First-principles data

Ca2ZnSiTe [P63/mmc], temperature: 300 by HSE06 -> four-phonon scattering fraction for heat-carrying phonons at 300 K (BTE, HSE06) 6.4 %, MFP below which phonons contribute 50% of κ_lat at 300 K (HSE06, BTE) 23.6 nm